Q: What does MACE-MPA-0 (machine-learned potential) give for Al₉NbW₂ (space group P1̄) (remark: doubtful; without LO-TO splitting)?
A: The highest optical phonon frequency at Γ is 373 cm-1.

Task: estimate the r²SCAN+D4 result for Cu₃KO₂ (space group R3̄m) (remark: doubtful: it includes the strain energy of another functional's geometry).
Answer: E_f -0.69 eV atom⁻¹

Q: What does TPSS give for CNTiW (space group P3) (pressurized to 10 GPa)?
A: The density of states N(E) averaged over approximately E_F ± 0.4 eV is 0.341 states/eV per atom.

Q: What does MACE-MPA-0 (machine-learned potential) give for O₂TeV₂ (space group I4₁md) (pressurized to 5 GPa)?
A: The V/N is 17.3 Å³/atom.

Task: estimate the LDA result for As₄Ga₅In₃N₄ (space group P3m1) (remark: doubtful: it includes the strain energy of another functional's geometry).
Answer: E_f -0.12 eV atom⁻¹

Q: What does PBEsol give for CdMgSe₄Zn₂ (space group P4̄2m) ((110) biaxial strain, ε = +0.8%)?
A: The directional harmonic mean hole mass ⟨1/m_h*⟩⁻¹ is 0.253 m0.

Q: What does PBEsol give for LiRh₂Ti (space group Fm3̄m)?
A: The density of states N(E) averaged over approximately E_F ± 0.2 eV is 0.549 states/eV per atom and the mean magnitude of the group velocity on the Fermi surface is 4.913 10⁵ m/s.

Q: What does PBE give for LaO₄Ta (space group P2/c)?
A: The effective mass of electrons is 1.74 m0.

Task: estimate the r2SCAN result for As₄CdIn₄S (space group R3m) ((101̄0) biaxial strain, ε = +1%).
Answer: V/N 28.3 Å³/atom

Task: estimate the r2SCAN result for Au₂CoCu (space group C2/m) (pressurized to 3 GPa).
Answer: net spin moment 0.50 μB per atom

Task: estimate the PBE+D3(BJ) result for SnTe₄Zr (space group P3m1).
Answer: unit-cell edge length a 4.003 Å, unit cell dimension c 13.09 Å, ρ_calc 6.585 g/cm³, average nearest-neighbor distance 2.921 Å, minimum first-shell distance around Te 2.907 Å and longest Te bond length in the first coordination shell 2.942 Å

Task: estimate the MACE-MPA-0 (machine-learned potential) result for FeMnNi₂ (space group C2/m) (+2% axial strain along [100] at fixed cross-section) (remark: not the ground state).
Answer: elastic strain energy 4.815 meV per atom and uniaxial stress σ (positive in tension) 6.556 GPa

Task: estimate the PET-OMat-S (machine-learned potential) result for IrPt₃ (space group P4/mmm).
Answer: V/N 15.3 Å³/atom

Q: What does HSE06@PBE give for an ultrathin sheet of OPb?
A: The calculated band-gap energy is 3.53 eV.

Q: What does r2SCAN give for F₂Pt (space group P4₂/mnm)?
A: The calculated band-gap energy is 0.00 eV.

Q: What does SevenNet-0 (machine-learned potential) give for Na₂Se (space group P6₃/mmc) (lattice fixed to that of Na₂S)?
A: The C44 is 17.31 GPa.

Q: What does BLYP give for an ultrathin sheet of Mo₃S₅Te (remark: doubtful)?
A: The valence band maximum below the vacuum level is 5.29 eV.

Task: estimate the rSCAN result for As₂Pd₂Sr (space group I4/mmm).
Answer: V/N 19.9 Å³/atom

Task: estimate the rev-vdW-DF2 result for PtSe₈Sn₃ (space group C2/m) (+1% biaxial strain in (001), no Poisson relaxation).
Answer: average nearest-neighbor distance 2.624 Å, minimum first-shell distance around Pt 2.541 Å and longest Pt bond length in the first coordination shell 2.542 Å

Q: What does SevenNet-l3i5 (machine-learned potential) give for CdMgO₈W₂ (space group P2)?
A: The B_0 is 122 GPa.

Task: estimate the PBEsol result for Sc2AlGaSiO8 (space group Cm) (+1% biaxial strain in the (010) plane).
Answer: directional harmonic mean hole mass ⟨1/m_h*⟩⁻¹ 2.219 m0, elastic strain energy 2.159 meV per atom and mean in-plane normal stress in the tension-positive convention 3.275 GPa

Task: estimate the PBE result for HfZr3O8 (space group I-42m).
Answer: unit-cell edge length a 5.115 Å, unit cell dimension c 10.56 Å, ρ_calc 6.976 g/cm³ and average nearest-neighbor distance 2.075 Å

Q: What does RPBE give for O3-type NaS₂V (remark: not the ground state)?
A: The calculated band-gap energy is 0.00 eV.

Q: What does PBEsol give for CuTaS3 (space group Pnma) (-2.25% uniaxial strain along [001], other dimensions held)?
A: The effective mass of electrons is 0.80 m0.